Calculated properties

According to rev-vdW-DF2, the reaction CHCHO* → CHCO* + H* on Cu(111) has a r(C···H) of the scissile bond in the transition structure of 1.49 Å, an absolute value of the transition-state imaginary frequency, frozen slab of 697 cm^-1, a transition-state net Bader charge of the adsorbate of -0.66 e and a zero-point energy correction to the forward activation energy of -0.18 eV.